formula & space group & system & theory & surface energy per unit area [J/m²] \\
\hline
TiNb$_3$Hf$_2$C$_6$(100) slab & C2/m & 14.3 Å thick & PBEsol & 3.7 \\